At the r²SCAN level, intermetallic TaMnGa2Al4 in P4/mmm shows a net magnetic moment μ of 0.24 Bohr magnetons per atom.